According to rev-vdW-DF2, the cyclo-CH2CH2CHCHCH2CHCHCH ethylcyclopentadienyl Rh species adsorbed on Rh(100) (remark: a bond is so stretched that an adsorbate may be little more than its pieces) has an adsorbate net charge from Bader charge analysis of -0.30 e, a work function change upon adsorption at one adsorbate per 1.82 nm² of -1.11 eV and an upper end of the adsorbate's harmonic vibrational spectrum of 3082 cm-1.